F-terminated amorphous HfO2 (6.7 F nm⁻²), surface Hf atom (bonded to 5 O and F, and to O of the adsorbate; 3.3 Å below the adsorbate-free surface's top heavy atom) beside intact adsorbed acetylacetone (enol), coverage 0.84 per nm²
functional: PBEsol ΔSCF on r2SCAN+rVV10 geometries
remark: its lab check passed, but had no case like this; one small patch, and a learned potential made the glass; the surface is metastable, as it has a lower form; less sure for a transition metal in a compound
Hf 4f7/2 core-level shift with respect to the substrate line: 0.64 eV